First-principles data

* hexagonal YRh (space group P6_3/mmc, no. 194): r²SCAN (remark: doubtful: a label or description may not fit the structure that was computed) mean distance from the Rh site to its 2 nearest neighbours 2.823 Å